Simulation summary

With collision theory for hard spheres 5 Å across, we obtain for the gas-phase ligand exchange TaCl5 + Al(CH3)3 → Ta(CH3)Cl4 + Al(CH3)2Cl (remark: not checked against measurements; no saddle was found, and the real rate may be far lower) a log10 k∞ at 100 °C (upper limit, k∞ in cm³ molecule⁻¹ s⁻¹) of -9.5, a log10 k∞ at 200 °C (upper limit, k∞ in cm³ molecule⁻¹ s⁻¹) of -9.5, a log10 k∞ at 300 °C (upper limit, k∞ in cm³ molecule⁻¹ s⁻¹) of -9.5 and a log10 k∞ at 400 °C (upper limit, k∞ in cm³ molecule⁻¹ s⁻¹) of -9.4.